Computed values

Crystal	Symmetry	System	Method	Remark	Result
zinc-blende ZnTe	-	C_Te center, chemical potentials referenced to the elemental phases	hybrid DFT (HSE06)	not checked against measurements	defect formation energy at mid-gap 4.13 eV; equilibrium charge state for a mid-gap Fermi level -2 e; defect formation energy ΔHD,q (q = 0, EF = EV) 5.94 eV; defect formation energy ΔHD,q (q = -1, EF = EV) 6.00 eV; defect formation energy ΔHD,q (q = -2, EF = EV) 6.46 eV
ordered Ga0.125Al0.875N	Cm	Mo_Al center, ordered alloy, Wyckoff position 4b coordinated by 4 N atoms at 1.89 Å on average, using elemental reservoirs	rev-vdW-DF2 with HSE06 band edges	not checked against measurements	defect formation energy at mid-gap 4.82 eV; equilibrium charge state for a mid-gap Fermi level 1 e
α-germanium monotelluride	-	Sb_Ge center, chemical potentials referenced to the elemental phases	hybrid DFT (HSE06)	not checked against measurements	defect formation energy at mid-gap 0.46 eV; equilibrium charge state for a mid-gap Fermi level 1 e; defect formation energy ΔHD,q (q = +1, EF = EV) 0.09 eV
2H-molybdenum ditelluride	-	N_Te center, chemical potentials referenced to the elemental phases	r²SCAN+rVV10 with HSE06 band edges	not checked against measurements	defect formation energy at mid-gap 0.95 eV; equilibrium charge state for a mid-gap Fermi level -1 e
diamond cubic silicon	Fd-3m	K_i center, chemical potentials referenced to the elemental phases	hybrid DFT (HSE06)	a lower state may be missing; not checked against measurements	defect formation energy at mid-gap 4.41 eV; equilibrium charge state for a mid-gap Fermi level 1 e; defect formation energy ΔHD,q (q = +1, EF = EV) 3.84 eV
sellaite (magnesium fluoride)	-	Cl_i center, chemical potentials referenced to the elemental phases	r²SCAN with HSE06 band edges	a lower state may be missing; not checked against measurements	defect formation energy at mid-gap 3.22 eV; equilibrium charge state for a mid-gap Fermi level -1 e
zinc-blende cadmium(II) sulfide	F-43m	P_Cd center, chemical potentials referenced to the elemental phases	r²SCAN with HSE06 band edges	not checked against measurements	defect formation energy at mid-gap 2.88 eV; equilibrium charge state for a mid-gap Fermi level 1 e
zinc-blende gallium(III) phosphide	F-43m	Co_i center, chemical potentials referenced to the elemental phases	hybrid DFT (HSE06)	a lower state may be missing; a hybrid suits this metal reservoir poorly; not checked against measurements	defect formation energy at mid-gap 1.43 eV; equilibrium charge state for a mid-gap Fermi level 1 e; defect formation energy ΔHD,q (q = +1, EF = EV) 0.30 eV; defect formation energy ΔHD,q (q = 0, EF = EV) 2.15 eV; defect formation energy ΔHD,q (q = -1, EF = EV) 4.38 eV